Crystal; Space group; Theory; Result
trigonal Sc2TaC2N; #164; revTPSS; "mass per unit volume 7.42 g/cc; DOS at E_F 0.13 per eV per atom"
Ba2HfS4; I4/mmm; r²SCAN+rVV10; "mass per unit volume 5.06 g/cc; energy relative to the most stable decomposition products 1 meV atom⁻¹; atomization energy per atom 5.61 eV per atom"
orthorhombic W3B2; #65; PBEsol; "mass per unit volume 16.74 g/cc; energy relative to the most stable decomposition products 24 meV atom⁻¹; DOS at E_F 0.40 per eV per atom"
WRe2; P63/mmc; optB86b-vdW; "mass per unit volume 20.18 g/cc; energy relative to the most stable decomposition products 168 meV atom⁻¹; DOS at E_F 0.98 per eV per atom"